At the MACE-MPA-0 (machine-learned potential) level, Ba1 Cd1 Se2 (space group P6₃/mmc) shows a ΔH_f of -1.19 eV/atom.
According to optB88-vdW, Cl5 F1 Fr1 Pt1 (space group Cm) (remark: doubtful: it includes the strain energy of another functional's geometry) has a ΔH_f of -1.14 eV/atom.